Calculated properties

SiMe4 adsorbed on bare Al(111), coverage 0.91 per nm², intact / r2SCAN+rVV10 / shortest non-bonded adsorbate H to surface Al distance 3.23 angstrom